Relaxed structures from a DFT study of an adatom of N on free-standing monolayer MoSi2N4

They can include metastable forms and reference structures, such as a clean host or a free molecule. Learned potentials proposed many of the starting structures, and made any amorphous part.

A slab (Mo36N145Si72, net moment 1 μB), relaxed in rev-vdW-DF2:
253
Lattice="17.4158 0 0 -8.7079 15.0825 0 0 0 23" pbc="T T F"
N 1.449 0.836 7.404
N 4.353 0.838 7.396
N 7.257 0.838 7.394
N 10.161 0.838 7.396
N 13.064 0.836 7.404
N 15.965 0.834 7.414
N -0.001 3.347 7.402
N 14.514 3.347 7.402
N 2.902 3.35 7.395
N 5.805 3.351 7.392
N 8.708 3.351 7.392
N 11.612 3.35 7.395
N -1.451 5.864 7.396
N 1.45 5.864 7.394
N 4.353 5.865 7.391
N 7.257 5.865 7.39
N 10.16 5.865 7.391
N 13.063 5.864 7.394
N -2.903 8.379 7.395
N 0 8.379 7.395
N 2.902 8.379 7.393
N 5.805 8.379 7.391
N 8.708 8.379 7.391
N 11.611 8.379 7.393
N -4.355 10.894 7.396
N -1.451 10.894 7.396
N 1.453 10.894 7.396
N 4.356 10.895 7.4
N 7.257 10.894 7.401
N 10.157 10.895 7.4
N -5.809 13.408 7.403
N -2.904 13.407 7.396
N 0.001 13.407 7.396
N 2.906 13.408 7.403
N 5.808 13.408 7.412
N 8.705 13.408 7.412
Si -0.001 1.673 7.91
Si 2.902 1.675 7.898
Si 5.805 1.675 7.894
Si 8.708 1.675 7.894
Si 11.612 1.675 7.898
Si 14.514 1.673 7.91
Si -1.451 4.188 7.898
Si 1.451 4.188 7.896
Si 4.354 4.189 7.893
Si 7.257 4.189 7.892
Si 10.16 4.189 7.893
Si 13.062 4.188 7.896
Si -2.902 6.703 7.895
Si 0 6.703 7.895
Si 2.902 6.703 7.893
Si 5.805 6.703 7.891
Si 8.708 6.703 7.891
Si 11.611 6.703 7.893
Si -4.354 9.218 7.895
Si -1.451 9.218 7.896
Si 1.452 9.218 7.895
Si 4.354 9.217 7.894
Si 7.257 9.217 7.893
Si 10.159 9.217 7.894
Si -5.807 11.731 7.9
Si -2.903 11.731 7.897
Si 0.001 11.731 7.897
Si 2.904 11.731 7.9
Si 5.807 11.731 7.908
Si 8.706 11.731 7.908
Si -7.259 14.245 7.91
Si -4.355 14.245 7.898
Si -1.451 14.245 7.896
Si 1.453 14.245 7.898
Si 4.357 14.245 7.91
Si 7.257 14.243 7.922
N 2.901 1.677 9.642
N 5.805 1.676 9.638
N 8.708 1.676 9.638
N 11.612 1.677 9.642
N -1.451 4.191 9.641
N 1.452 4.189 9.64
N 4.354 4.189 9.637
N 7.257 4.188 9.635
N 10.159 4.189 9.637
N 13.062 4.189 9.64
N -2.902 6.704 9.639
N 0 6.704 9.639
N 2.902 6.703 9.636
N 5.805 6.701 9.634
N 8.708 6.701 9.634
N 11.611 6.703 9.636
N -4.354 9.218 9.639
N -1.451 9.218 9.64
N 1.451 9.218 9.639
N 4.353 9.216 9.637
N 7.257 9.215 9.636
N 10.16 9.216 9.637
N -5.806 11.731 9.643
N -2.903 11.731 9.64
N 0.001 11.731 9.64
N 2.903 11.731 9.643
N -4.356 14.245 9.642
N -1.451 14.245 9.639
N 1.453 14.245 9.642
N -0.003 1.67 9.653
N 14.516 1.67 9.653
N 5.809 11.734 9.65
N 8.705 11.734 9.65
N -7.265 14.245 9.654
N 4.362 14.245 9.654
N 7.257 14.241 9.671
Mo 2.902 0.001 10.889
Mo 5.805 0 10.884
Mo 8.708 0 10.884
Mo 11.611 0.001 10.889
Mo -1.451 2.52 10.887
Mo 1.453 2.516 10.888
Mo 4.355 2.514 10.884
Mo 7.257 2.514 10.883
Mo 10.159 2.514 10.884
Mo 13.06 2.516 10.888
Mo -2.904 5.03 10.886
Mo 0.001 5.03 10.886
Mo 2.904 5.029 10.882
Mo 5.806 5.026 10.881
Mo 8.707 5.026 10.881
Mo 11.609 5.029 10.882
Mo -4.355 7.542 10.884
Mo -1.451 7.542 10.885
Mo 1.452 7.542 10.884
Mo 4.354 7.539 10.881
Mo 7.257 7.538 10.88
Mo 10.159 7.539 10.881
Mo -5.805 10.054 10.885
Mo -2.903 10.056 10.885
Mo 0 10.056 10.885
Mo 2.903 10.054 10.885
Mo 5.806 10.05 10.883
Mo 8.707 10.05 10.883
Mo -7.256 12.566 10.892
Mo -4.354 12.569 10.887
Mo -1.451 12.569 10.885
Mo 1.452 12.569 10.887
Mo 4.353 12.566 10.892
Mo 7.257 12.571 10.915
Mo 5.814 15.075 10.916
Mo 8.699 15.075 10.916
N -0.007 1.685 12.132
N 2.906 1.678 12.134
N 5.806 1.676 12.129
N 8.707 1.676 12.129
N 11.608 1.678 12.134
N 14.52 1.685 12.132
N -1.451 4.195 12.134
N 1.456 4.196 12.131
N 4.356 4.191 12.128
N 7.257 4.189 12.127
N 10.157 4.191 12.128
N 13.057 4.196 12.131
N -2.904 6.706 12.131
N 0.001 6.706 12.131
N 2.905 6.704 12.127
N 5.806 6.701 12.126
N 8.707 6.701 12.126
N 11.609 6.704 12.127
N -4.354 9.217 12.131
N -1.451 9.218 12.131
N 1.451 9.217 12.131
N 4.354 9.211 12.128
N 7.257 9.21 12.127
N 10.159 9.211 12.127
N -5.803 11.729 12.135
N -2.902 11.731 12.131
N -0.001 11.731 12.131
N 2.901 11.729 12.135
N 5.8 11.715 12.131
N 8.714 11.715 12.131
N -7.249 14.244 12.137
N -4.352 14.246 12.131
N -1.451 14.246 12.13
N 1.449 14.246 12.131
N 4.346 14.244 12.137
N 7.257 14.238 12.219
Si 0.061 1.739 13.846
Si 14.452 1.739 13.846
Si 2.912 1.679 13.877
Si 5.808 1.677 13.873
Si 8.706 1.677 13.873
Si 11.601 1.679 13.877
Si -1.451 4.208 13.877
Si 1.468 4.214 13.874
Si 4.359 4.192 13.871
Si 7.257 4.189 13.87
Si 10.154 4.192 13.871
Si 13.046 4.214 13.874
Si -2.904 6.713 13.875
Si 0.001 6.713 13.875
Si 2.907 6.709 13.871
Si 5.807 6.701 13.869
Si 8.707 6.701 13.869
Si 11.606 6.709 13.871
Si -4.354 9.219 13.875
Si -1.451 9.221 13.875
Si 1.451 9.219 13.875
Si 4.351 9.209 13.871
Si 7.257 9.21 13.871
Si 10.163 9.208 13.871
Si -5.802 11.728 13.879
Si -2.902 11.732 13.875
Si -0.001 11.732 13.875
Si 2.9 11.728 13.879
Si 5.792 11.704 13.87
Si 8.722 11.704 13.87
Si -7.249 14.233 13.877
Si -4.349 14.244 13.875
Si -1.451 14.245 13.873
Si 1.446 14.244 13.875
Si 4.346 14.233 13.877
Si 7.256 14.196 14.075
N 15.965 0.948 14.33
N 1.452 0.842 14.376
N 4.358 0.838 14.377
N 7.257 0.838 14.374
N 10.155 0.838 14.377
N 13.061 0.842 14.376
N 0.016 3.388 14.381
N 2.907 3.357 14.375
N 5.807 3.352 14.373
N 8.706 3.352 14.373
N 11.606 3.357 14.375
N 14.497 3.388 14.381
N -1.451 5.878 14.378
N 1.456 5.881 14.377
N 4.355 5.866 14.371
N 7.257 5.864 14.371
N 10.158 5.866 14.371
N 13.057 5.881 14.377
N -2.902 8.385 14.376
N -0.001 8.385 14.376
N 2.9 8.378 14.374
N 5.804 8.374 14.371
N 8.709 8.374 14.371
N 11.613 8.378 14.374
N -4.35 10.893 14.377
N -1.451 10.895 14.376
N 1.447 10.893 14.377
N 4.342 10.874 14.377
N 7.257 10.882 14.37
N 10.171 10.874 14.377
N -5.793 13.406 14.378
N -2.899 13.407 14.375
N -0.003 13.407 14.376
N 2.89 13.406 14.378
N 5.748 13.352 14.371
N 8.765 13.352 14.371
N 15.965 0.127 15.61

A slab (Mo36N145Si72, charge -1, net moment 2 μB), relaxed in r2SCAN+rVV10:
253
Lattice="17.3378 0 0 -8.6689 15.015 0 0 0 23" pbc="T T F"
N 1.445 0.839 6.881
N 4.334 0.834 6.898
N 7.224 0.834 6.899
N 10.114 0.835 6.899
N 13.004 0.835 6.899
N 15.893 0.834 6.898
N 0 3.338 6.896
N 2.89 3.338 6.896
N 5.779 3.336 6.899
N 8.669 3.337 6.899
N 11.559 3.337 6.899
N 14.448 3.337 6.899
N -1.445 5.839 6.898
N 1.445 5.84 6.897
N 4.335 5.839 6.898
N 7.224 5.839 6.899
N 10.114 5.839 6.899
N 13.003 5.839 6.899
N -2.89 8.341 6.898
N 0 8.342 6.897
N 2.889 8.342 6.897
N 5.779 8.342 6.897
N 8.669 8.342 6.899
N 11.558 8.342 6.899
N -4.333 10.843 6.896
N -1.444 10.844 6.897
N 1.445 10.844 6.897
N 4.334 10.844 6.896
N 7.223 10.843 6.895
N 10.114 10.844 6.898
N -5.775 13.344 6.881
N -2.888 13.346 6.896
N 0 13.347 6.898
N 2.889 13.347 6.898
N 5.778 13.346 6.896
N 8.664 13.344 6.88
Si 0.002 1.667 7.403
Si 2.888 1.667 7.403
Si 5.777 1.667 7.403
Si 8.668 1.668 7.401
Si 11.559 1.668 7.401
Si 14.451 1.667 7.403
Si -1.443 4.17 7.401
Si 1.445 4.17 7.4
Si 4.333 4.17 7.401
Si 7.223 4.17 7.401
Si 10.114 4.171 7.401
Si 13.004 4.17 7.401
Si -2.889 6.674 7.401
Si 0 6.673 7.4
Si 2.889 6.673 7.4
Si 5.779 6.674 7.4
Si 8.669 6.675 7.401
Si 11.559 6.675 7.401
Si -4.335 9.178 7.401
Si -1.445 9.176 7.4
Si 1.445 9.176 7.399
Si 4.335 9.176 7.399
Si 7.224 9.178 7.4
Si 10.114 9.179 7.402
Si -5.779 11.681 7.403
Si -2.89 11.679 7.4
Si 0 11.678 7.4
Si 2.89 11.678 7.4
Si 5.78 11.679 7.4
Si 8.669 11.681 7.402
Si -7.224 14.181 7.372
Si -4.336 14.18 7.403
Si -1.446 14.18 7.401
Si 1.445 14.181 7.401
Si 4.336 14.18 7.401
Si 7.226 14.18 7.403
N 0.005 1.669 9.131
N 2.885 1.669 9.131
N 5.778 1.668 9.134
N 8.668 1.668 9.133
N 11.559 1.668 9.133
N 14.45 1.668 9.134
N -1.444 4.17 9.132
N 1.445 4.172 9.131
N 4.334 4.17 9.132
N 7.224 4.17 9.133
N 10.114 4.171 9.133
N 13.004 4.17 9.133
N -2.889 6.674 9.132
N 0 6.674 9.131
N 2.889 6.674 9.131
N 5.779 6.674 9.132
N 8.669 6.674 9.133
N 11.558 6.674 9.133
N -4.335 9.177 9.132
N -1.444 9.176 9.131
N 1.445 9.176 9.131
N 4.334 9.176 9.131
N 7.225 9.177 9.131
N 10.114 9.178 9.133
N -5.776 11.682 9.131
N -2.889 11.678 9.131
N 0 11.678 9.131
N 2.889 11.678 9.131
N 5.778 11.678 9.131
N 8.666 11.682 9.13
N -7.224 14.181 9.094
N -4.337 14.177 9.131
N -1.446 14.181 9.132
N 1.445 14.181 9.132
N 4.336 14.181 9.132
N 7.226 14.177 9.131
Mo 5.774 -0.001 10.378
Mo 8.668 -0.001 10.377
Mo 11.56 -0.001 10.377
Mo 14.453 -0.001 10.378
Mo -1.441 2.499 10.379
Mo 1.445 2.501 10.378
Mo 4.331 2.499 10.378
Mo 7.222 2.501 10.378
Mo 10.114 2.502 10.377
Mo 13.006 2.501 10.378
Mo -2.888 5.004 10.377
Mo 0 5.005 10.376
Mo 2.889 5.005 10.376
Mo 5.778 5.004 10.376
Mo 8.668 5.005 10.377
Mo 11.559 5.005 10.377
Mo -4.334 7.509 10.377
Mo -1.445 7.508 10.376
Mo 1.445 7.508 10.376
Mo 4.334 7.508 10.376
Mo 7.224 7.509 10.376
Mo 10.114 7.51 10.378
Mo -5.781 10.015 10.378
Mo -2.89 10.011 10.376
Mo 0 10.01 10.376
Mo 2.889 10.01 10.376
Mo 5.779 10.011 10.376
Mo 8.67 10.015 10.377
Mo -7.224 12.543 10.37
Mo -4.336 12.513 10.377
Mo -1.446 12.513 10.377
Mo 1.445 12.512 10.376
Mo 4.335 12.512 10.376
Mo 7.225 12.513 10.377
Mo -8.643 15 10.371
Mo -5.806 15 10.371
N 0.013 1.659 11.626
N 2.877 1.659 11.626
N 5.776 1.666 11.623
N 8.668 1.668 11.621
N 11.559 1.668 11.621
N 14.452 1.666 11.623
N -1.444 4.171 11.621
N 1.445 4.173 11.62
N 4.334 4.171 11.62
N 7.223 4.171 11.621
N 10.114 4.171 11.621
N 13.004 4.171 11.621
N -2.889 6.674 11.621
N 0 6.674 11.621
N 2.889 6.674 11.621
N 5.779 6.674 11.62
N 8.668 6.674 11.621
N 11.559 6.674 11.621
N -4.334 9.176 11.62
N -1.444 9.176 11.621
N 1.445 9.176 11.621
N 4.334 9.176 11.62
N 7.224 9.176 11.62
N 10.114 9.18 11.622
N -5.782 11.694 11.625
N -2.888 11.678 11.62
N 0 11.678 11.621
N 2.889 11.678 11.621
N 5.777 11.677 11.62
N 8.671 11.694 11.625
N -7.224 14.18 11.56
N -4.349 14.175 11.626
N -1.445 14.181 11.621
N 1.445 14.18 11.621
N 4.334 14.181 11.62
N 7.239 14.175 11.625
Si 0.012 1.651 13.353
Si 2.878 1.651 13.353
Si 5.772 1.664 13.357
Si 8.666 1.667 13.354
Si 11.561 1.667 13.354
Si 14.456 1.664 13.357
Si -1.441 4.167 13.353
Si 1.445 4.165 13.355
Si 4.33 4.167 13.353
Si 7.221 4.17 13.354
Si 10.114 4.171 13.354
Si 13.006 4.17 13.355
Si -2.889 6.674 13.354
Si 0 6.672 13.354
Si 2.889 6.672 13.354
Si 5.779 6.674 13.354
Si 8.669 6.676 13.354
Si 11.559 6.676 13.354
Si -4.336 9.182 13.353
Si -1.446 9.177 13.354
Si 1.445 9.176 13.354
Si 4.336 9.177 13.354
Si 7.225 9.182 13.352
Si 10.114 9.185 13.356
Si -5.789 11.698 13.351
Si -2.895 11.682 13.355
Si -0.002 11.679 13.354
Si 2.891 11.679 13.354
Si 5.784 11.681 13.354
Si 8.678 11.698 13.351
Si -4.356 14.18 13.352
Si -1.451 14.179 13.353
Si 1.445 14.18 13.354
Si 4.34 14.179 13.353
Si 7.245 14.18 13.352
N -0.001 3.334 13.848
N 2.89 3.333 13.848
N -4.338 10.846 13.847
N 7.227 10.846 13.846
N -2.893 13.349 13.848
N 5.782 13.349 13.847
N 4.329 0.831 13.859
N 7.222 0.834 13.854
N 10.114 0.834 13.854
N 13.005 0.834 13.854
N 15.898 0.832 13.859
N 1.445 0.863 13.925
N 5.778 3.335 13.854
N 8.668 3.337 13.854
N 11.559 3.337 13.854
N 14.45 3.335 13.854
N -1.445 5.839 13.854
N 1.445 5.838 13.854
N 4.335 5.839 13.853
N 7.224 5.839 13.853
N 10.114 5.84 13.854
N 13.003 5.839 13.854
N -2.891 8.342 13.854
N 0 8.342 13.854
N 2.89 8.342 13.854
N 5.78 8.342 13.853
N 8.669 8.344 13.853
N 11.558 8.344 13.854
N -1.446 10.845 13.854
N 1.445 10.845 13.854
N 4.335 10.845 13.853
N 10.114 10.85 13.858
N -5.754 13.332 13.924
N -0.001 13.347 13.854
N 2.89 13.347 13.853
N 8.644 13.333 13.924
Si -7.224 14.181 14.338
N -7.223 14.178 16.12

A slab (Mo36N145Si72, charge -1, net moment 2 μB), relaxed in rev-vdW-DF2:
253
Lattice="17.4158 0 0 -8.7079 15.0825 0 0 0 23" pbc="T T F"
N 1.451 0.843 6.862
N 4.354 0.838 6.88
N 7.256 0.838 6.881
N 10.159 0.838 6.881
N 13.062 0.838 6.881
N 15.965 0.838 6.88
N 0 3.353 6.878
N 2.903 3.353 6.878
N 5.805 3.351 6.881
N 8.708 3.352 6.881
N 11.611 3.352 6.881
N 14.513 3.351 6.881
N -1.451 5.865 6.88
N 1.451 5.866 6.878
N 4.354 5.865 6.879
N 7.257 5.865 6.881
N 10.159 5.865 6.881
N 13.062 5.865 6.881
N -2.903 8.379 6.88
N 0 8.379 6.879
N 2.902 8.379 6.879
N 5.805 8.379 6.879
N 8.708 8.379 6.88
N 11.61 8.379 6.88
N -4.353 10.892 6.878
N -1.451 10.893 6.879
N 1.451 10.893 6.879
N 4.353 10.893 6.878
N 7.256 10.892 6.877
N 10.159 10.893 6.879
N -5.801 13.404 6.863
N -2.902 13.406 6.878
N 0 13.407 6.88
N 2.902 13.407 6.88
N 5.804 13.406 6.878
N 8.704 13.404 6.862
Si 0.002 1.675 7.39
Si 2.901 1.675 7.39
Si 5.803 1.674 7.389
Si 8.707 1.675 7.388
Si 11.612 1.675 7.388
Si 14.516 1.674 7.39
Si -1.45 4.188 7.388
Si 1.451 4.189 7.387
Si 4.353 4.188 7.388
Si 7.256 4.189 7.388
Si 10.159 4.19 7.388
Si 13.063 4.189 7.388
Si -2.902 6.704 7.387
Si 0 6.703 7.387
Si 2.902 6.703 7.387
Si 5.805 6.704 7.387
Si 8.708 6.705 7.388
Si 11.611 6.705 7.388
Si -4.354 9.219 7.388
Si -1.451 9.217 7.387
Si 1.451 9.217 7.386
Si 4.354 9.217 7.386
Si 7.257 9.219 7.387
Si 10.159 9.22 7.389
Si -5.805 11.733 7.39
Si -2.903 11.731 7.387
Si 0 11.731 7.387
Si 2.903 11.731 7.386
Si 5.806 11.731 7.386
Si 8.708 11.733 7.389
Si -7.257 14.245 7.359
Si -4.356 14.243 7.39
Si -1.453 14.244 7.388
Si 1.451 14.244 7.387
Si 4.356 14.244 7.388
Si 7.259 14.243 7.39
N 0.005 1.676 9.127
N 2.898 1.676 9.127
N 5.803 1.675 9.13
N 8.707 1.676 9.129
N 11.611 1.676 9.129
N 14.515 1.675 9.13
N -1.45 4.188 9.128
N 1.451 4.191 9.127
N 4.353 4.188 9.128
N 7.256 4.189 9.129
N 10.159 4.19 9.129
N 13.062 4.189 9.129
N -2.902 6.704 9.128
N 0 6.704 9.128
N 2.902 6.704 9.127
N 5.805 6.704 9.128
N 8.708 6.704 9.129
N 11.61 6.704 9.129
N -4.354 9.218 9.128
N -1.451 9.217 9.128
N 1.451 9.217 9.127
N 4.353 9.217 9.127
N 7.257 9.218 9.127
N 10.159 9.219 9.129
N -5.803 11.735 9.127
N -2.901 11.73 9.127
N 0 11.73 9.128
N 2.902 11.73 9.127
N 5.804 11.73 9.126
N 8.705 11.735 9.126
N -7.257 14.245 9.09
N -4.356 14.24 9.127
N -1.453 14.244 9.128
N 1.451 14.244 9.128
N 4.355 14.245 9.128
N 7.259 14.24 9.127
Mo 5.8 -0.001 10.375
Mo 8.707 -0.001 10.374
Mo 11.612 -0.001 10.374
Mo 14.518 -0.001 10.375
Mo -1.448 2.51 10.375
Mo 1.451 2.513 10.374
Mo 4.35 2.51 10.375
Mo 7.254 2.512 10.375
Mo 10.159 2.513 10.375
Mo 13.064 2.512 10.375
Mo -2.901 5.027 10.374
Mo 0 5.027 10.374
Mo 2.902 5.027 10.373
Mo 5.804 5.027 10.374
Mo 8.707 5.028 10.374
Mo 11.611 5.028 10.375
Mo -4.354 7.543 10.374
Mo -1.451 7.542 10.374
Mo 1.451 7.541 10.374
Mo 4.354 7.541 10.373
Mo 7.256 7.543 10.373
Mo 10.159 7.544 10.375
Mo -5.807 10.06 10.375
Mo -2.903 10.056 10.374
Mo 0 10.055 10.374
Mo 2.902 10.055 10.373
Mo 5.805 10.056 10.373
Mo 8.709 10.06 10.374
Mo -7.257 12.599 10.367
Mo -4.355 12.569 10.374
Mo -1.452 12.569 10.374
Mo 1.451 12.568 10.374
Mo 4.354 12.568 10.373
Mo 7.257 12.569 10.374
Mo -8.682 15.067 10.368
Mo -5.832 15.068 10.368
N 0.013 1.666 11.624
N 2.89 1.666 11.624
N 5.802 1.674 11.621
N 8.707 1.675 11.62
N 11.611 1.675 11.62
N 14.517 1.674 11.621
N -1.451 4.19 11.619
N 1.451 4.192 11.619
N 4.354 4.19 11.619
N 7.256 4.189 11.62
N 10.159 4.19 11.62
N 13.063 4.189 11.62
N -2.902 6.704 11.619
N 0 6.704 11.62
N 2.903 6.704 11.619
N 5.805 6.704 11.619
N 8.708 6.704 11.619
N 11.611 6.704 11.62
N -4.354 9.218 11.619
N -1.451 9.217 11.62
N 1.451 9.217 11.62
N 4.353 9.217 11.619
N 7.256 9.217 11.618
N 10.159 9.222 11.62
N -5.807 11.747 11.623
N -2.901 11.73 11.619
N 0 11.73 11.62
N 2.902 11.73 11.619
N 5.803 11.73 11.618
N 8.71 11.746 11.622
N -7.256 14.244 11.564
N -4.368 14.239 11.624
N -1.451 14.244 11.619
N 1.451 14.244 11.619
N 4.354 14.244 11.618
N 7.271 14.238 11.623
Si 0.011 1.659 13.359
Si 2.891 1.659 13.359
Si 5.798 1.672 13.364
Si 8.705 1.674 13.362
Si 11.613 1.674 13.362
Si 14.52 1.672 13.364
Si -1.447 4.186 13.361
Si 1.451 4.184 13.363
Si 4.35 4.186 13.36
Si 7.254 4.188 13.362
Si 10.159 4.19 13.362
Si 13.064 4.188 13.362
Si -2.902 6.704 13.362
Si 0 6.702 13.362
Si 2.902 6.702 13.362
Si 5.805 6.704 13.361
Si 8.708 6.706 13.361
Si 11.611 6.706 13.362
Si -4.355 9.223 13.36
Si -1.453 9.218 13.362
Si 1.451 9.217 13.362
Si 4.355 9.218 13.362
Si 7.258 9.223 13.359
Si 10.159 9.226 13.363
Si -5.814 11.75 13.358
Si -2.908 11.734 13.363
Si -0.002 11.731 13.362
Si 2.904 11.731 13.362
Si 5.81 11.734 13.362
Si 8.717 11.75 13.358
Si -4.374 14.243 13.359
Si -1.457 14.243 13.361
Si 1.451 14.244 13.362
Si 4.359 14.243 13.36
Si 7.277 14.244 13.358
N 4.349 0.835 13.871
N 7.255 0.838 13.867
N 10.159 0.838 13.866
N 13.064 0.838 13.866
N 15.969 0.835 13.87
N 1.451 0.868 13.934
N -0.001 3.349 13.86
N 2.904 3.349 13.86
N 5.804 3.35 13.866
N 8.707 3.352 13.867
N 11.611 3.352 13.867
N 14.514 3.35 13.866
N -1.452 5.865 13.867
N 1.451 5.865 13.867
N 4.354 5.865 13.866
N 7.257 5.865 13.866
N 10.159 5.866 13.866
N 13.062 5.866 13.866
N -2.903 8.38 13.866
N 0 8.379 13.867
N 2.903 8.379 13.867
N 5.806 8.379 13.866
N 8.708 8.381 13.865
N 11.61 8.381 13.866
N -4.357 10.894 13.86
N -1.452 10.894 13.867
N 1.451 10.893 13.867
N 4.355 10.893 13.866
N 7.26 10.894 13.859
N 10.159 10.899 13.869
N -5.779 13.392 13.932
N -2.905 13.409 13.86
N -0.001 13.407 13.867
N 2.903 13.407 13.866
N 5.808 13.409 13.859
N 8.682 13.392 13.932
Si -7.256 14.245 14.355
N -7.256 14.242 16.138
